harmonic transition-state theory on rev-vdW-DF2 predicts that the reaction Ni(dmap)* + H* → Ni* + Hdmap* on Al-terminated Ni2Al3(10-11) (Hdmap: 1-dimethylamino-2-propanol, dmap: 1-dimethylamino-2-propoxide) (remark: this method missed its lab check on barriers; the saddle is only one stage's, and another may be higher; DFT didn't follow the whole path) has a log10 of the forward rate constant in s⁻¹ at 200 °C, per site at unit coverages of -9.4, a log10 of the forward rate constant in s⁻¹ at 300 °C, per site at unit coverages of -5.5, a log10 of the forward rate constant in s⁻¹ at 400 °C, per site at unit coverages of -2.7 and a log10 of the site-normalized backward rate constant in s⁻¹ at unit coverages, 300 °C of 12.4.
harmonic transition-state theory on r2SCAN+rVV10//rev-vdW-DF2 predicts that the reaction Al(CH$_{3}$)$_{3}$* → Al(CH$_{3}$)$_{2}$* + CH$_{3}$* on Al/Sc-terminated Al$_{3}$Sc(111) precovered with 5.2 I per nm² (slab cell with a surface area of 1.16 nm²) (remark: the same calculation in rev-vdW-DF2 missed its lab check on clean surfaces' barriers; the layer rearranges into a higher form than its reference, and a lower one may exist) has a log10 k$_{fwd}$ (s⁻¹) at 200 °C of 4.9, a log10 k$_{fwd}$ (s⁻¹) at 300 °C of 5.9, a log10 k$_{fwd}$ (s⁻¹) at 400 °C of 6.7, a log10 of the site-normalized backward rate constant in s⁻¹ at unit coverages, 300 °C of 5.3 and a log₁₀ of the reaction probability per gas-surface collision at 300 °C, without blocking by the layer of -6.2.
harmonic transition-state theory on RPBE//rev-vdW-DF2 gives the reaction Rh(CH$_{2}$CHCH$_{2}$)(CO)$_{2}$* + O* → Rh(CH$_{2}$CHCH)(CO)$_{2}$* + OH* on the Rh(100) surface a log10 of the forward rate constant in s⁻¹ at 200 °C, per site at unit coverages of 4.5, a log10 of the forward rate constant in s⁻¹ at 300 °C, per site at unit coverages of 5.9, a log10 of the forward rate constant in s⁻¹ at 400 °C, per site at unit coverages of 6.8 and a log10 of the site-normalized backward rate constant in s⁻¹ at unit coverages, 300 °C of 3.1.
harmonic transition-state theory on optB88-vdW//rev-vdW-DF2 predicts that the reaction Hf(CH3O)(MeCp)2(CH3)(NH3)* → Hf(CH3O)(MeCp)2(NH3)* + CH3* on Hf/N-terminated HfN(100) (remark: the same calculation in rev-vdW-DF2 missed its lab check on barriers) has a log10 k$_{fwd}$ (s⁻¹) at 200 °C of -0.7, a log10 k$_{fwd}$ (s⁻¹) at 300 °C of 1.7, a log10 k$_{fwd}$ (s⁻¹) at 400 °C of 3.3 and a log10 of the site-normalized backward rate constant in s⁻¹ at unit coverages, 300 °C of 4.6.
harmonic transition-state theory on optB88-vdW//rev-vdW-DF2 gives the reaction H$_{2}$O* → OH* + H* on Ir(211) precovered with 1.6 hfac per nm² (1.82 nm² cell, hfac: hexafluoroacetylacetonate) (remark: the same calculation in rev-vdW-DF2 missed its lab check on clean surfaces' barriers) a log10 k$_{fwd}$ (s⁻¹) at 200 °C of 5.6, a log10 k$_{fwd}$ (s⁻¹) at 300 °C of 7.0, a log10 k$_{fwd}$ (s⁻¹) at 400 °C of 8.0 and a log10 of the site-normalized backward rate constant in s⁻¹ at unit coverages, 300 °C of 2.6.
harmonic transition-state theory on optB88-vdW//rev-vdW-DF2 predicts that the reaction Zr(N(CH3)2)* → Zr(CH3NCH2)* + H* on Al-terminated D023-ZrAl3(110) (remark: the same calculation in rev-vdW-DF2 missed its lab check on barriers; the barrier may be too low, as DFT didn't follow the whole path) has a log10 k$_{fwd}$ (s⁻¹) at 200 °C of 4.1, a log10 k$_{fwd}$ (s⁻¹) at 300 °C of 5.4, a log10 k$_{fwd}$ (s⁻¹) at 400 °C of 6.4 and a log10 of the site-normalized backward rate constant in s⁻¹ at unit coverages, 300 °C of 7.8.
harmonic transition-state theory on r2SCAN+rVV10//rev-vdW-DF2 predicts that the reaction Si(CH3)(N(C(CH3)(NCH3))(CH3))* → SiN(C(CH3)(NCH3))(CH3)* + CH3* on Ni(111) (remark: the same calculation in rev-vdW-DF2 missed its lab check on barriers) has a log10 k$_{fwd}$ (s⁻¹) at 200 °C of -0.5, a log10 k$_{fwd}$ (s⁻¹) at 300 °C of 1.9, a log10 k$_{fwd}$ (s⁻¹) at 400 °C of 3.5 and a log10 of the site-normalized backward rate constant in s⁻¹ at unit coverages, 300 °C of 5.2.
harmonic transition-state theory on r2SCAN+rVV10//rev-vdW-DF2 gives the reaction Ru(MeCp)2* → Ru(MeCp)* + (MeCp)* on Ru(0001) precovered with 7.5 CO per nm² (slab cell with a surface area of 1.59 nm²) (remark: the same calculation in rev-vdW-DF2 missed its lab check on clean surfaces' barriers; may be too fast, as any rise to the separated fragments isn't counted) a log10 k$_{fwd}$ (s⁻¹) at 200 °C of -2.3, a log10 k$_{fwd}$ (s⁻¹) at 300 °C of 0.3 and a log10 k$_{fwd}$ (s⁻¹) at 400 °C of 2.2.
harmonic transition-state theory on RPBE//rev-vdW-DF2 predicts that the decomposition of surface-bound CH$_{3}$CH$_{2}$CH$_{2}$ to surface-bound CH$_{3}$CHCH$_{2}$ and hydrogen adatom on Pt(111) has a log10 k$_{fwd}$ (s⁻¹) at 200 °C of 5.5, a log10 k$_{fwd}$ (s⁻¹) at 300 °C of 6.8, a log10 k$_{fwd}$ (s⁻¹) at 400 °C of 7.7 and a log10 of the site-normalized backward rate constant in s⁻¹ at unit coverages, 300 °C of 5.2.
harmonic transition-state theory on r2SCAN+rVV10//rev-vdW-DF2 gives HI* dissociation to H* + I* on I-precovered (6.9 nm⁻²) Si-terminated NiSi$_{2}$(111) (slab cell with a surface area of 1.15 nm²) (remark: the same calculation in rev-vdW-DF2 missed its lab check on clean surfaces' barriers; an adsorbed state may be short-lived) a log10 k$_{fwd}$ (s⁻¹) at 200 °C of 7.0, a log10 k$_{fwd}$ (s⁻¹) at 300 °C of 7.9 and a log10 k$_{fwd}$ (s⁻¹) at 400 °C of 8.6.
harmonic transition-state theory on rev-vdW-DF2 gives the elementary step CH$_{3}$N(CH$_{2}$)CH$_{3}$* → CH$_{3}$N(CH)CH$_{3}$* + H* on the Al/Cu-terminated θ-CuAl$_{2}$(101) surface (remark: this method missed its lab check on barriers) a log10 k$_{fwd}$ (s⁻¹) at 200 °C of 4.1, a log10 k$_{fwd}$ (s⁻¹) at 300 °C of 6.0, a log10 k$_{fwd}$ (s⁻¹) at 400 °C of 7.3 and a log10 of the site-normalized backward rate constant in s⁻¹ at unit coverages, 300 °C of 9.5.
harmonic transition-state theory on r2SCAN+rVV10//rev-vdW-DF2 gives the reaction RuH$_{2}$* + H* → RuH* + H$_{2}$* on the Al/Ru-terminated RuAl(110) surface (remark: the same calculation in rev-vdW-DF2 missed its lab check on barriers; the energy of spin polarization is rev-vdW-DF2's; probably too high; only an estimate, as no saddle converged; the slab's lower magnetic state isn't used) a log10 of the forward rate constant in s⁻¹ at 200 °C, per site at unit coverages of -2.6, a log10 of the forward rate constant in s⁻¹ at 300 °C, per site at unit coverages of 0.8 and a log10 of the forward rate constant in s⁻¹ at 400 °C, per site at unit coverages of 3.1.
harmonic transition-state theory on RPBE//rev-vdW-DF2 predicts that the reaction MoO(PhEt)* → Mo(PhEt)* + O* on Mo(321) precovered with 13.2 O per nm² (1.67 nm² cell, PhEt: ethylbenzene) (remark: the layer has a lower arrangement that the search missed; the barrier may be too high, as the path starts above the reactants' lowest state; may be too fast, as any rise to the separated fragments isn't counted) has a log10 k$_{fwd}$ (s⁻¹) at 200 °C of -3.5, a log10 k$_{fwd}$ (s⁻¹) at 300 °C of -0.6 and a log10 k$_{fwd}$ (s⁻¹) at 400 °C of 1.5.
harmonic transition-state theory on rev-vdW-DF2 gives the reaction Cu(hfac)2* → Cu(hfac)* + hfac* on Al/Cu-terminated η2-CuAl(001) (axes b < c < a) (hfac: hexafluoroacetylacetonate) (remark: this method missed its lab check on barriers; it probably has a faster way to split; an earlier saddle may be higher) a log10 k$_{fwd}$ (s⁻¹) at 200 °C of 9.8, a log10 k$_{fwd}$ (s⁻¹) at 300 °C of 10.3, a log10 k$_{fwd}$ (s⁻¹) at 400 °C of 10.7, a log10 of the site-normalized backward rate constant in s⁻¹ at unit coverages, 300 °C of -2.1 and a log₁₀ of the surface reaction probability per collision from the gas phase at 300 °C of 0.0.
harmonic transition-state theory on r2SCAN+rVV10//rev-vdW-DF2 predicts that the reaction HfCpCl3* + Si* → HfCpCl2* + SiCl* on Si-terminated HfSi(210) (axes b < c < a) (remark: the same calculation in rev-vdW-DF2 missed its lab check on barriers; no saddle, and the path may rise further) has a log10 of the forward rate constant in s⁻¹ at 200 °C, per site at unit coverages of 2.7, a log10 of the forward rate constant in s⁻¹ at 300 °C, per site at unit coverages of 4.5, a log10 of the forward rate constant in s⁻¹ at 400 °C, per site at unit coverages of 5.8 and a log10 of the site-normalized backward rate constant in s⁻¹ at unit coverages, 300 °C of 6.0.
harmonic transition-state theory on rev-vdW-DF2 gives the bond-breaking step SiF$_{2}$CH$_{3}$* → CH$_{3}$* + SiF$_{2}$* on the Mo/Si-terminated (110) slab of tetragonal MoSi$_{2}$ (remark: this method missed its lab check on barriers) a log10 k$_{fwd}$ (s⁻¹) at 200 °C of 2.6, a log10 k$_{fwd}$ (s⁻¹) at 300 °C of 4.3, a log10 k$_{fwd}$ (s⁻¹) at 400 °C of 5.5 and a log10 of the site-normalized backward rate constant in s⁻¹ at unit coverages, 300 °C of 8.3.
harmonic transition-state theory on r2SCAN+rVV10//rev-vdW-DF2 gives the formation of SiH$_{3}$* and Cl* from SiH$_{3}$Cl* on the Ni/Si-terminated NiSi(111) slab with CO preadsorbed at a surface density of 8.6 nm⁻² (slab cell with a surface area of 1.16 nm²) (remark: the same calculation in rev-vdW-DF2 missed its lab check on clean surfaces' barriers; the surface itself rearranges; the barrier may be too high, as the path starts above the reactants' lowest state; the layer rearranges into a higher form than its reference, and a lower one may exist) a log10 k$_{fwd}$ (s⁻¹) at 200 °C of -12.9, a log10 k$_{fwd}$ (s⁻¹) at 300 °C of -8.6 and a log10 k$_{fwd}$ (s⁻¹) at 400 °C of -5.6.
harmonic transition-state theory on r2SCAN+rVV10//rev-vdW-DF2 predicts that the reaction Ti(CH3)Cl3* + H* → TiCl3* + CH4* on Al-terminated Al3Ti(110) precovered with 17.1 H per nm² (1.4 nm² cell) (remark: the same calculation in rev-vdW-DF2 missed its lab check on clean surfaces' barriers; the layer rearranges into a higher form than its reference, and a lower one may exist; the search may have missed a lower arrangement of the layer; may be too fast, as any rise to the separated fragments isn't counted) has a log10 of the forward rate constant in s⁻¹ at 200 °C, per site at unit coverages of 8.0, a log10 of the forward rate constant in s⁻¹ at 300 °C, per site at unit coverages of 8.6 and a log10 of the forward rate constant in s⁻¹ at 400 °C, per site at unit coverages of 8.9.
harmonic transition-state theory on RPBE//rev-vdW-DF2 predicts that the reaction CCHCHCC* → CHCHC* + C2* on Si/Ti-terminated Ti5Si3(0001) (remark: the program warned about an electronic state) has a log10 k$_{fwd}$ (s⁻¹) at 200 °C of 2.6, a log10 k$_{fwd}$ (s⁻¹) at 300 °C of 4.4 and a log10 k$_{fwd}$ (s⁻¹) at 400 °C of 5.7.
harmonic transition-state theory on rev-vdW-DF2 predicts that CH$_{3}$OH(ads) → CH$_{3}$(ads) + OH(ads) on Mo$_{5}$Si$_{3}$(110) with Si termination (remark: this method missed its lab check on barriers; a structure isn't fully relaxed) has a log10 k$_{fwd}$ (s⁻¹) at 200 °C of 5.0, a log10 k$_{fwd}$ (s⁻¹) at 300 °C of 6.6, a log10 k$_{fwd}$ (s⁻¹) at 400 °C of 7.7, a log10 of the site-normalized backward rate constant in s⁻¹ at unit coverages, 300 °C of -6.3 and a log₁₀ of the surface reaction probability per collision from the gas phase at 300 °C of -5.1.
harmonic transition-state theory on r2SCAN+rVV10//rev-vdW-DF2 gives the reaction cyclo[CH2CHCHCHCHCH]* → C6H6* + H* on Si/Ti-terminated C54-TiSi2(131) (axes a < b < c) (remark: the same calculation in rev-vdW-DF2 missed its lab check on barriers) a log10 k$_{fwd}$ (s⁻¹) at 200 °C of 5.4, a log10 k$_{fwd}$ (s⁻¹) at 300 °C of 6.9, a log10 k$_{fwd}$ (s⁻¹) at 400 °C of 7.9 and a log10 of the site-normalized backward rate constant in s⁻¹ at unit coverages, 300 °C of 2.5.
harmonic transition-state theory on optB88-vdW//rev-vdW-DF2 gives the reaction Rh(CH2CHCH2)(CO)2* → Rh(CH2CHCH)(CO)2* + H* on Al/Rh-terminated RhAl(110) precovered with 15.8 Rh per nm² (1.01 nm² cell) (remark: the same calculation in rev-vdW-DF2 missed its lab check on clean surfaces' barriers; it may split as it lands; may be too fast, as any rise to the separated fragments isn't counted) a log10 k$_{fwd}$ (s⁻¹) at 200 °C of 10.9, a log10 k$_{fwd}$ (s⁻¹) at 300 °C of 11.3 and a log10 k$_{fwd}$ (s⁻¹) at 400 °C of 11.5.
harmonic transition-state theory on rev-vdW-DF2 gives the reaction CoCl* → Co* + Cl* on Co/Si-terminated CoSi2(110) (remark: this method missed its lab check on barriers) a log10 k$_{fwd}$ (s⁻¹) at 200 °C of 11.8, a log10 k$_{fwd}$ (s⁻¹) at 300 °C of 11.8, a log10 k$_{fwd}$ (s⁻¹) at 400 °C of 11.9 and a log10 of the site-normalized backward rate constant in s⁻¹ at unit coverages, 300 °C of 8.0.
harmonic transition-state theory on rev-vdW-DF2 gives the reaction AlH(iPr-amd)* → AlH* + iPr-amd* on Co(0001) (iPr-amd: N,N'-diisopropylacetamidinate) (remark: this method missed its lab check on barriers) a log10 k$_{fwd}$ (s⁻¹) at 200 °C of 7.2, a log10 k$_{fwd}$ (s⁻¹) at 300 °C of 8.2 and a log10 k$_{fwd}$ (s⁻¹) at 400 °C of 8.9.